Q: What does HSE give for Sc<sub>3</sub>CAs (Cmcm, No. 63)?
A: The computed band gap E<sub>g</sub> is 0.00 eV.